Simulation summary

Calculations on Pt substituting for Au (next to 4 In and 4 Sb) in Au3In3BiSb2 (P3m1) (1 in 12) with r2SCAN-L (remark: doubtful) yield a density of states within about 0.4 eV of the Fermi energy of 0.425 states/eV per atom.

Calculations on InAgSr (P31m, no. 157) with HSE12s yield a density of states within about 0.4 eV of the Fermi energy of 0.518 states/eV per atom.

With r2SCAN, we obtain for Ir6Mo5Ta (Pmm2, no. 25) a density of states within about 0.4 eV of the Fermi energy of 0.585 states/eV per atom and a formation energy referenced to the Pmma phases of MoIr and TaIr of -7.516 meV per atom.

With HSE06, we obtain for Pd2CoFeAsP (I2_12_12_1, no. 24) a density of states within about 0.4 eV of the Fermi energy of 0.372 states/eV per atom.

Calculations on Bi2GaZr3Ta2Hf (Amm2, no. 38) with PBEsol yield a density of states within about 0.4 eV of the Fermi energy of 0.689 states/eV per atom.

With r2SCAN+rVV10, we obtain for a Zr-on-Pt substitution (Zr_{Pt}) in sudovikovite (PtSe2) (on 1 of 9 sublattice sites) a density of states within about 0.4 eV of the Fermi energy of 0.220 states/eV per atom.

Calculations on Rb2WF4Cl2 (C2/m) with r2SCAN yield a density of states within about 0.4 eV of the Fermi energy of 0.639 states/eV per atom.

With HSE06, we obtain for an Au-on-Ni substitution (Au_{Ni}) in Ni4Nb5P4 (P-1, no. 2) (on 1 of 8 sublattice sites) a density of states within about 0.4 eV of the Fermi energy of 0.289 states/eV per atom.

With r2SCAN, we obtain for neutral antisite Zr on the Al sublattice (Zr_{Al}) (site 1 of 4) in Al8Zr3Y (P3m1, no. 156) (36 atoms/cell) a density of states within about 0.4 eV of the Fermi energy of 0.451 states/eV per atom.

With r2SCAN+D3(BJ), we obtain for Ti3Se4STe (Cm, no. 8) a density of states within about 0.4 eV of the Fermi energy of 0.335 states/eV per atom and a formation energy referenced to the P31m phases of Ti3S5Te and Ti3Se5Te of -2.069 meV per atom.

With PBEsol, we obtain for NiRb3O2 (P4_12_12, no. 92) a density of states within about 0.4 eV of the Fermi energy of 0.469 states/eV per atom, a spin polarization ratio near the Fermi energy of -98.25 % and a largest local spin magnetic moment μ_spin of 0.746 Bohr magnetons.

With optPBE-vdW, we obtain for PdTeI (P4_2/mmc, no. 131) a density of states within about 0.4 eV of the Fermi energy of 0.547 states/eV per atom.

Calculations on Cu substituting for Pd (4-fold site) in Pd3Te4 (I41/amd) (1 in 12) with AM05 yield a density of states within about 0.4 eV of the Fermi energy of 0.567 states/eV per atom.

With mBEEF, we obtain for Al4In4N2As5P (Cm, no. 8) a density of states within about 0.4 eV of the Fermi energy of 0.137 states/eV per atom.

With r2SCAN+SOC, we obtain for a neutral Bi vacancy (8-fold site) in Ba2Ca4Bi3F2 (I4/mmm) (33-atom cell) a density of states within about 0.4 eV of the Fermi energy of 0.588 states/eV per atom.

Calculations on Pd14TiZr (P4/mmm, no. 123) with HSEsol yield a density of states within about 0.4 eV of the Fermi energy of 0.592 states/eV per atom.